First-principles data

With PET-OMAD-S (machine-learned potential), we obtain for monoclinic ordered CSi$_{0.5}$Ge$_{1.5}$ (Cm, no. 8) a shear modulus (Hill average) of 63.19 GPa, a Young's modulus (Hill average) of 161.5 GPa, a Poisson's ratio (Hill average) of 0.278, a Vickers hardness (empirical estimate) of 9.541 GPa, a longitudinal speed of sound in a polycrystal of 6.310 km/s and a transverse speed of sound in a polycrystal of 3.498 km/s. With SevenNet-0 (machine-learned potential), we obtain for tetragonal Pt-Ni-Au compound Pt$_{3}$Ni$_{2}$Au (P4/mmm, no. 123) a shear modulus (Hill average) of 47.68 GPa, a Young's modulus (Hill average) of 132.4 GPa, an elastic constant C11 of 352.4 GPa, an elastic constant C12 of 101.2 GPa, an elastic constant C13 of 169.9 GPa and an elastic constant C33 of 220.4 GPa. Calculations on cubic ordered Na$_{2}$Se$_{0.75}$S$_{0.25}$ (Pm-3m, no. 221) with DFT (PBEsol) yield a shear modulus (Hill average) of 16.08 GPa, a Young's modulus (Hill average) of 40.21 GPa, a highest zone-centre vibration of the computed cell of 234.6 cm⁻¹, an energy of mixing from Na2Se and Na2S in the Fm-3m structure of 2.957 meV/atom, a Poisson's ratio (Hill average) of 0.250 and a longitudinal speed of sound in a polycrystal of 4.388 km/s. Calculations on orthorhombic Ti-Cd-Cu compound Ti$_{6}$CdCu$_{2}$ (Fmmm, no. 69) with MACE-MPA-0 (machine-learned potential) yield a shear modulus (Hill average) of 40.34 GPa, a Young's modulus (Hill average) of 108.7 GPa, a highest zone-centre vibration of the computed cell of 268.0 cm⁻¹, a Poisson's ratio (Hill average) of 0.347, a longitudinal speed of sound in a polycrystal of 5.376 km/s and a transverse speed of sound in a polycrystal of 2.604 km/s. Calculations on monoclinic calcium cadmium antimonide Ca$_{3}$Cd$_{2}$Sb$_{4}$ (C2/m, no. 12) with PET-OMat-S (machine-learned potential) yield a shear modulus (Hill average) of 18.72 GPa, a Young's modulus (Hill average) of 47.46 GPa, a Poisson's ratio (Hill average) of 0.267, a longitudinal speed of sound in a polycrystal of 3.337 km/s, a transverse speed of sound in a polycrystal of 1.881 km/s and an elastic Debye temperature of 202.7 K. Calculations on CaZnSn (F-43m) with PET-MAD-S 1.6 (machine-learned potential) yield a shear modulus (Hill average) of 28.27 GPa, a Young's modulus (Hill average) of 70.30 GPa, an elastic constant C11 of 89.72 GPa, an elastic constant C12 of 23.59 GPa, an elastic constant C44 of 25.46 GPa and a Poisson's ratio (Hill average) of 0.243. Calculations on Au4Se4IBr3 (P1) with PET-MAD-S 1.6 (machine-learned potential) yield a shear modulus (Hill average) of 7.86 GPa, a Young's modulus (Hill average) of 20.00 GPa, a Poisson's ratio (Hill average) of 0.273, a longitudinal speed of sound in a polycrystal of 1.932 km/s, a transverse speed of sound in a polycrystal of 1.080 km/s and an elastic Debye temperature of 114.9 K. Calculations on CdHg2ZnS4 (I-42m) with PET-OMAD-S (machine-learned potential) yield a shear modulus (Hill average) of 19.72 GPa, a Young's modulus (Hill average) of 53.56 GPa, an elastic constant C11 of 78.54 GPa, an elastic constant C12 of 55.85 GPa, an elastic constant C13 of 55.37 GPa and an elastic constant C33 of 76.10 GPa. Calculations on monoclinic ordered LaLuP$_{0.5}$Sb$_{0.5}$Bi (P2/m, no. 10) with PET-OMAD-S (machine-learned potential) yield a shear modulus (Hill average) of 15.25 GPa, a Young's modulus (Hill average) of 41.64 GPa, a highest zone-centre vibration of the computed cell of 208.5 cm⁻¹, a Poisson's ratio (Hill average) of 0.365, a longitudinal speed of sound in a polycrystal of 2.950 km/s and a transverse speed of sound in a polycrystal of 1.359 km/s. Calculations on cubic ordered Cs$_{0.5}$K$_{0.5}$TaO$_{3}$ (Fm-3m, no. 225) with SevenNet-0 (machine-learned potential) yield a shear modulus (Hill average) of 116.9 GPa, a Young's modulus (Hill average) of 290.4 GPa, a highest zone-centre vibration of the computed cell of 840.9 cm⁻¹, a Poisson's ratio (Hill average) of 0.242, a longitudinal speed of sound in a polycrystal of 6.699 km/s and a transverse speed of sound in a polycrystal of 3.910 km/s. Calculations on tetragonal W-Pd-Ni compound WPdNi$_{2}$ (I-4m2, no. 119) with MACE-MPA-0 (machine-learned potential) yield a shear modulus (Hill average) of 91.58 GPa, a Young's modulus (Hill average) of 243.7 GPa, an elastic constant C11 of 299.6 GPa, an elastic constant C12 of 224.3 GPa, an elastic constant C13 of 183.9 GPa and an elastic constant C33 of 376.3 GPa. Calculations on InGa3N4 (Cm) with DFT (r2SCAN) yield a shear modulus (Hill average) of 91.89 GPa, a Young's modulus (Hill average) of 235.1 GPa, a highest zone-centre vibration of the computed cell of 680.6 cm⁻¹, an energy of mixing from InN and GaN in the P63mc structure of 54.82 meV/atom, a Poisson's ratio (Hill average) of 0.279 and a Vickers hardness (empirical estimate) of 13.88 GPa. With PET-MAD-S 1.6 (machine-learned potential), we obtain for triclinic ordered BaAs$_{1.25}$P$_{1.75}$ (P1, no. 1) a shear modulus (Hill average) of 18.57 GPa, a Young's modulus (Hill average) of 47.57 GPa, a highest zone-centre vibration of the computed cell of 435.1 cm⁻¹, an energy of mixing from BaP3 and BaAs3 in the P21/c structure of 19.22 meV/atom, a Poisson's ratio (Hill average) of 0.281 and a longitudinal speed of sound in a polycrystal of 3.720 km/s. Calculations on hexagonal Hf$_{4}$N$_{2}$AsSb (P-6m2, no. 187) with SevenNet-l3i5 (machine-learned potential) (remark: doubtful: it relaxed to a cell whose proportions differ from the given one's by over 8%) yield a shear modulus (Hill average) of 51.72 GPa, a Young's modulus (Hill average) of 140.7 GPa, an elastic constant C11 of 228.2 GPa, an elastic constant C12 of 120.7 GPa, an elastic constant C13 of 139.6 GPa and an elastic constant C33 of 259.0 GPa. With MACE-MPA-0 (machine-learned potential), we obtain for rhombohedral AgLi$_{4}$NBr$_{2}$ (R-3m, no. 166) a shear modulus (Hill average) of 14.89 GPa, a Young's modulus (Hill average) of 39.12 GPa, an elastic constant C11 of 62.17 GPa, an elastic constant C12 of 25.18 GPa, an elastic constant C13 of 18.27 GPa and an elastic constant C33 of 67.51 GPa. With PET-OMat-S (machine-learned potential), we obtain for tetragonal Ca-Ag-Y-Zn compound CaAgYZn (P4mm, no. 99) a shear modulus (Hill average) of 25.45 GPa, a Young's modulus (Hill average) of 64.26 GPa, an elastic constant C11 of 69.90 GPa, an elastic constant C12 of 34.28 GPa, an elastic constant C13 of 31.52 GPa and an elastic constant C33 of 71.16 GPa. With MACE-MPA-0 (machine-learned potential), we obtain for orthorhombic ordered Mg$_{0.4}$Zn$_{0.2}$Cd$_{0.4}$O (Imm2, no. 44) a shear modulus (Hill average) of 31.32 GPa, a Young's modulus (Hill average) of 84.92 GPa, a highest zone-centre vibration of the computed cell of 526.7 cm⁻¹, an energy of mixing from Mg2Zn3O5 and Mg2Cd3O5 in the Imm2 structure of 0.951 meV/atom, a Poisson's ratio (Hill average) of 0.356 and a longitudinal speed of sound in a polycrystal of 5.302 km/s. Calculations on orthorhombic MgHg$_{2}$SSe$_{2}$ (Cmc2$_{1}$, no. 36) with PET-OMat-S (machine-learned potential) yield a shear modulus (Hill average) of 14.93 GPa, a Young's modulus (Hill average) of 40.39 GPa, a Poisson's ratio (Hill average) of 0.353, a longitudinal speed of sound in a polycrystal of 3.288 km/s, a transverse speed of sound in a polycrystal of 1.568 km/s and an elastic Debye temperature of 172.8 K. Calculations on Zr2Cu2GeSiAs2 (P-4m2) with PET-MAD-S 1.6 (machine-learned potential) yield a shear modulus (Hill average) of 65.98 GPa, a Young's modulus (Hill average) of 164.4 GPa, an elastic constant C11 of 202.2 GPa, an elastic constant C12 of 72.64 GPa, an elastic constant C13 of 64.86 GPa and an elastic constant C33 of 167.1 GPa. With PET-MAD-S 1.6 (machine-learned potential), we obtain for rhombohedral ordered Mg$_{0.8}$Cd$_{0.2}$S (R3m, no. 160) a shear modulus (Hill average) of 19.77 GPa, a Young's modulus (Hill average) of 53.29 GPa, an elastic constant C11 of 91.22 GPa, an elastic constant C12 of 44.83 GPa, an elastic constant C13 of 38.47 GPa and an elastic constant C33 of 99.18 GPa. Calculations on tetragonal Ru-Rh-Ga compound RuRhGa$_{2}$ (P4/mmm, no. 123) with PET-OMat-S (machine-learned potential) yield a shear modulus (Hill average) of 83.65 GPa, a Young's modulus (Hill average) of 218.7 GPa, an elastic constant C11 of 298.2 GPa, an elastic constant C12 of 136.8 GPa, an elastic constant C13 of 133.2 GPa and an elastic constant C33 of 301.2 GPa. With SevenNet-l3i5 (machine-learned potential), we obtain for rhombohedral barium ruthenium fluoride BaRuF$_{6}$ (R-3m, no. 166) a shear modulus (Hill average) of 19.09 GPa, a Young's modulus (Hill average) of 50.99 GPa, an elastic constant C11 of 75.07 GPa, an elastic constant C12 of 38.06 GPa, an elastic constant C13 of 33.51 GPa and an elastic constant C33 of 109.1 GPa. Calculations on monoclinic GeZrSnO$_{6}$ (Cm, no. 8) with rigid-ion Morse (force field) yield a shear modulus (Hill average) of 66.40 GPa, a Young's modulus (Hill average) of 177.1 GPa, a highest zone-centre vibration of the computed cell of 917.7 cm⁻¹, a Poisson's ratio (Hill average) of 0.333, a longitudinal speed of sound in a polycrystal of 6.773 km/s and a transverse speed of sound in a polycrystal of 3.386 km/s. With PET-OMat-S (machine-learned potential), we obtain for hexagonal Ta$_{3}$V$_{2}$CN$_{4}$ (P-6m2, no. 187) a shear modulus (Hill average) of 208.0 GPa, a Young's modulus (Hill average) of 516.3 GPa, an elastic constant C11 of 625.7 GPa, an elastic constant C12 of 180.8 GPa, an elastic constant C13 of 156.7 GPa and an elastic constant C33 of 756.5 GPa. Calculations on trigonal InGa$_{5}$P$_{3}$As$_{3}$ (P3m1, no. 156) with PET-MAD-S 1.6 (machine-learned potential) yield a shear modulus (Hill average) of 40.74 GPa, a Young's modulus (Hill average) of 102.0 GPa, an elastic constant C11 of 125.8 GPa, an elastic constant C12 of 44.78 GPa, an elastic constant C13 of 29.64 GPa and an elastic constant C33 of 155.6 GPa. With SevenNet-l3i5 (machine-learned potential), we obtain for tetragonal YCo$_{2}$SiP (I4mm, no. 107) a shear modulus (Hill average) of 65.87 GPa, a Young's modulus (Hill average) of 171.3 GPa, an elastic constant C11 of 232.9 GPa, an elastic constant C12 of 94.87 GPa, an elastic constant C13 of 107.1 GPa and an elastic constant C33 of 202.3 GPa. Calculations on tetragonal Ca$_{4}$AsSeSCl (I-4m2, no. 119) with MACE-MPA-0 (machine-learned potential) yield a shear modulus (Hill average) of 30.69 GPa, a Young's modulus (Hill average) of 75.75 GPa, a highest zone-centre vibration of the computed cell of 211.4 cm⁻¹, an energy of mixing from Ca4AsS2Cl and Ca4AsSe2Cl in the I4/mmm structure of 1.743 meV/atom, a Poisson's ratio (Hill average) of 0.234 and a longitudinal speed of sound in a polycrystal of 5.355 km/s. Calculations on trigonal AcCuTeO$_{6}$ (P312, no. 149) with DFT (PBEsol) yield a shear modulus (Hill average) of 49.34 GPa, a Young's modulus (Hill average) of 131.2 GPa, an elastic constant C11 of 212.0 GPa, an elastic constant C12 of 107.4 GPa, an elastic constant C13 of 88.96 GPa and an elastic constant C33 of 173.6 GPa. Calculations on tetragonal calcium silver zinc silicide CaAgZnSi$_{2}$ (I-4m2, no. 119) with PET-OMat-S (machine-learned potential) yield a shear modulus (Hill average) of 42.37 GPa, a Young's modulus (Hill average) of 106.3 GPa, an elastic constant C11 of 130.7 GPa, an elastic constant C12 of 28.05 GPa, an elastic constant C13 of 45.91 GPa and an elastic constant C33 of 154.0 GPa. Calculations on K2PbSe2 (P-3m1) with PET-OMAD-S (machine-learned potential) yield a shear modulus (Hill average) of 9.54 GPa, a Young's modulus (Hill average) of 25.34 GPa, an elastic constant C11 of 42.76 GPa, an elastic constant C12 of 20.23 GPa, an elastic constant C13 of 21.35 GPa and an elastic constant C33 of 23.28 GPa. Calculations on V4PdSi5 (P4/mmm) with PET-MAD-S 1.6 (machine-learned potential) (remark: doubtful: the cell is unstable against strain in DFT) yield a shear modulus (Hill average) of 34.46 GPa, a Young's modulus (Hill average) of 96.51 GPa, an elastic constant C11 of 190.0 GPa, an elastic constant C12 of 177.4 GPa, an elastic constant C13 of 113.6 GPa and an elastic constant C33 of 264.5 GPa. Calculations on Co4As3PSeS3 (R3) with PET-OMat-S (machine-learned potential) yield a shear modulus (Hill average) of 97.34 GPa, a Young's modulus (Hill average) of 234.5 GPa, an elastic constant C11 of 257.3 GPa, an elastic constant C12 of 64.50 GPa, an elastic constant C13 of 77.78 GPa and an elastic constant C33 of 236.6 GPa.